Task: estimate the LDA (VWN) result for Sc<sub>2</sub>InAlN<sub>4</sub> (space group R-3m, #166) (biaxially strained by +2.4% in the (0001) plane).
Answer: calculated band gap 1.28 eV